{"compound": "ordered In1.5Al0.5O3", "space_group": "R3", "method": "r2SCAN+rVV10", "volume [Å³/atom]": 11.4}